Simulation summary

Compound	Space group	System	Theory	Change of the cell's net moment with one Na atom added [μB]
Fe₃Al₂Si₃	P1̄, #2	interstitial sodium atom (Naᵢ)	r²SCAN	1